Within PBEsol, ZrIrGa5 (P4/mmm) is found to have a lattice parameter a of 4.210 Å and a c-axis length of 6.647 Å. Within PBEsol, a (110)-oriented film of strontium manganese zirconium nitride (SrMnZrN$_3$) (about 9 Å thick (on the ordered crystal's own axes)) is found to have a lattice parameter a of 7.498 Å, a unit-cell edge length b of 7.899 Å, a mean distance to the closest neighbouring atom of 2.003 Å and a thickness t measured between outermost atomic centres of 8.702 Å. Within PBEsol, Fe substituting for Pd in BaPdAgSn2 (Cmme) (1 in 6) is found to have a lattice parameter a of 6.697 Å, a unit-cell edge length b of 6.715 Å, a c-axis length of 10.88 Å, a doped-site bond distance d$_{avg}$, averaged over the 5 nearest neighbours of 2.612 Å and a relative change in mean atomic volume of -0.530 %. A Cu atom occupying a Hg lattice site (CuHg) (site 1 of 2) in mercury zinc telluride (Hg$_3$ZnTe$_4$) (No. 121) (1 in 12) was studied in r²SCAN, where its lattice parameter a equals 6.421 Å, its c-axis length equals 12.74 Å, its doped-site bond distance d$_{avg}$, averaged over the 4 nearest neighbours equals 2.607 Å and its relative change in mean atomic volume equals -2.562 %. Within r²SCAN, a Sb atom occupying a Bi lattice site (SbBi) in CaCuBi intermetallic (No. 129) (1 in 8) is found to have a lattice parameter a of 4.556 Å, a c-axis length of 6.997 Å, a doped-site bond distance d$_{avg}$, averaged over the 4 nearest neighbours of 2.680 Å and a relative change in mean atomic volume of -0.683 %. Ti substituting for Sc (next to 2 As, 3 Sb and 1 Te) in Sc4Sb2AsTe (P2/m) (1 in 16) was studied in r²SCAN, where its lattice parameter a equals 7.069 Å, its unit-cell edge length b equals 4.065 Å, its c-axis length equals 7.074 Å, its doped-site bond distance d$_{avg}$, averaged over the 6 nearest neighbours equals 2.852 Å and its relative change in mean atomic volume equals -0.643 %. Within PBEsol, gold germanide (Au$_3$Ge$_2$) (No. 2) is found to have a lattice parameter a of 5.297 Å, a unit-cell edge length b of 5.643 Å, a c-axis length of 6.735 Å, a density ρ of 13.27 g/cm3, a mean distance to the closest neighbouring atom of 2.593 Å and a minimum interatomic distance of 2.559 Å. Within r²SCAN, sodium lead iridium hydride (NaPbIrH$_6$) (No. 216) is found to have a lattice parameter a of 7.431 Å. LaYAgAl (F-43m) was studied in r²SCAN, where its lattice parameter a equals 7.490 Å, its density ρ equals 5.732 g/cm3, its mean distance to the closest neighbouring atom equals 3.243 Å and its minimum interatomic distance equals 3.243 Å. WVS₃Te (#156) was studied in r²SCAN+D3(BJ), where its lattice parameter a equals 3.263 Å and its c-axis length equals 25.25 Å. cobalt palladium selenide (Co$_4$PdSe$_8$) (No. 119) was studied in r²SCAN, where its lattice parameter a equals 7.047 Å and its c-axis length equals 9.987 Å. A Sn atom occupying a Ga lattice site (SnGa) (site 2 of 2) in Sr$_5$Ga$_2$Bi intermetallic (No. 140) (12.5% Sn) was studied in r²SCAN, where its lattice parameter a equals 8.584 Å, its c-axis length equals 15.73 Å, its average nearest-neighbor distance at the doped site equals 2.905 Å and its relative change in mean atomic volume equals 0.730 %. LaScIn intermetallic (No. 129) was studied in r²SCAN, where its lattice parameter a equals 4.835 Å, its c-axis length equals 7.736 Å, its density ρ equals 5.485 g/cm3, its mean distance to the closest neighbouring atom equals 3.098 Å and its minimum interatomic distance equals 2.987 Å. Ir substituting for Al in Al2O3 (Pbcn) (1 in 16) was studied in HSE06, where its lattice parameter a equals 7.035 Å, its unit-cell edge length b equals 4.828 Å, its c-axis length equals 4.962 Å, its doped-site bond distance d$_{avg}$, averaged over the 6 nearest neighbours equals 2.034 Å and its relative change in mean atomic volume equals 1.853 %. Within r²SCAN, a Pb atom occupying an As lattice site (PbAs) (site 1 of 3) in yttrium iridium nickel arsenide (Y$_2$IrNi$_3$As$_4$) (No. 115) (1 in 16) is found to have a lattice parameter a of 4.169 Å, a c-axis length of 9.566 Å, a doped-site bond distance d$_{avg}$, averaged over the 4 nearest neighbours of 2.536 Å and a relative change in mean atomic volume of 1.572 %. A P atom occupying an O lattice site (PO) in Sr$_2$OBr$_2$ (No. 72) (1 in 6) was studied in r²SCAN, where its lattice parameter a equals 7.289 Å, its unit-cell edge length b equals 11.89 Å, its c-axis length equals 6.767 Å, its doped-site bond distance d$_{avg}$, averaged over the 4 nearest neighbours equals 2.934 Å and its relative change in mean atomic volume equals 6.640 %. Sc3Cu2 (P4/mmm) was studied in r²SCAN, where its lattice parameter a equals 3.233 Å, its c-axis length equals 17.85 Å, its density ρ equals 4.664 g/cm3, its mean distance to the closest neighbouring atom equals 2.840 Å and its minimum interatomic distance equals 2.792 Å. indium chromium oxide (InCrO$_2$) (No. 166) was studied in r²SCAN, where its lattice parameter a equals 3.000 Å and its c-axis length equals 19.50 Å. Within r²SCAN, Fe$_{15}$GaAl$_4$ intermetallic (No. 123) is found to have a lattice parameter a of 3.633 Å and a c-axis length of 18.30 Å. C substituting for Sb (site 1 of 2) in B3Sb2As (P3m1) (12.5% C) was studied in r²SCAN, where its lattice parameter a equals 3.528 Å, its c-axis length equals 8.634 Å, its doped-site bond distance d$_{avg}$, averaged over the 4 nearest neighbours equals 1.730 Å and its relative change in mean atomic volume equals -7.142 %. Nb substituting for Se (site 1 of 3) in HfSe3 (P21/m) (1 in 24) was studied in r²SCAN+D3(BJ), where its lattice parameter a equals 5.312 Å, its unit-cell edge length b equals 3.699 Å, its c-axis length equals 9.318 Å, its average nearest-neighbor distance at the doped site equals 2.576 Å and its relative change in mean atomic volume equals -3.056 %. Within HSE06, LuTlPo$_2$ (No. 166) is found to have a lattice parameter a of 4.497 Å, a c-axis length of 24.86 Å, a density ρ of 9.124 g/cm3, a mean distance to the closest neighbouring atom of 3.236 Å and a minimum interatomic distance of 3.142 Å. Within r²SCAN, an Ag atom occupying a Si lattice site (AgSi) (12-fold site) in C49 TiSi$_2$ (No. 63) (1 in 20) is found to have a lattice parameter a of 3.548 Å, a unit-cell edge length b of 13.56 Å, a c-axis length of 3.596 Å, a doped-site bond distance d$_{avg}$, averaged over the 12 nearest neighbours of 2.803 Å and a relative change in mean atomic volume of 1.570 %. Within r²SCAN, Ti9In3O2 (P-3m1) is found to have a lattice parameter a of 5.884 Å and a c-axis length of 7.258 Å. Within HSE06, a Ge atom occupying a Si lattice site (GeSi) in BaZn$_2$Si$_2$O$_7$ (No. 63) (1 in 4) is found to have a lattice parameter a of 13.03 Å, a unit-cell edge length b of 7.988 Å, a c-axis length of 6.645 Å, a doped-site bond distance d$_{avg}$, averaged over the 4 nearest neighbours of 1.752 Å and a relative change in mean atomic volume of 1.896 %. Within r²SCAN, Ta$_4$MoSi$_3$C$_8$ (No. 156) is found to have a lattice parameter a of 3.222 Å and a c-axis length of 22.35 Å. Within r²SCAN, TiTa$_2$Mo$_5$ intermetallic (No. 139) is found to have a lattice parameter a of 6.366 Å and a c-axis length of 6.371 Å. Within r²SCAN, a Na atom occupying an Al lattice site (NaAl) in magnesium aluminum oxide (MgAl$_2$O$_4$) (No. 63) (1 in 12) is found to have a lattice parameter a of 2.796 Å, a unit-cell edge length b of 9.270 Å, a c-axis length of 9.439 Å, a doped-site bond distance d$_{avg}$, averaged over the 6 nearest neighbours of 2.152 Å and a relative change in mean atomic volume of 2.555 %. Within rVV10, Ge$_3$ZnO$_4$ (No. 6) (remark: doubtful) is found to have a lattice parameter a of 4.447 Å. A Be atom occupying an Al lattice site (BeAl) (next to 1 As and 3 P) in In$_2$Al$_3$P$_2$As$_3$ (No. 8) (1 in 15) was studied in r²SCAN, where its lattice parameter a equals 13.43 Å, its unit-cell edge length b equals 4.046 Å, its c-axis length equals 9.950 Å, its doped-site bond distance d$_{avg}$, averaged over the 4 nearest neighbours equals 2.270 Å and its relative change in mean atomic volume equals -1.044 %. Within r²SCAN+D3(BJ), a Lu atom occupying a Ta lattice site (LuTa) (site 1 of 2) in 6R-TaS$_2$ (1 in 8) is found to have a lattice parameter a of 3.397 Å, a c-axis length of 35.64 Å, a doped-site bond distance d$_{avg}$, averaged over the 6 nearest neighbours of 2.559 Å and a relative change in mean atomic volume of 2.951 %. Within r²SCAN+rVV10, a Fe atom occupying a Ge lattice site (FeGe) in GeAs$_2$Te$_4$ (No. 166) (25% Fe) is found to have a lattice parameter a of 4.073 Å, a c-axis length of 40.01 Å, a doped-site bond distance d$_{avg}$, averaged over the 6 nearest neighbours of 2.805 Å and a relative change in mean atomic volume of -1.258 %.